Within r²SCAN+rVV10, the etch step *Al + *OH + HCl(g) + H2O(g) → *Al-Cl + H2O(g) + H2O(g) (HCl turning OH into H2O, with H2O as the proton's relay) on alpha-Al2O3(1-102) bearing 4.1 terminal OH/nm² and 4.1 bridging OH/nm² (1.22 nm² cell) is found to have a zero-point correction to the co-adsorption energy of both molecules before reaction of 0.19 eV.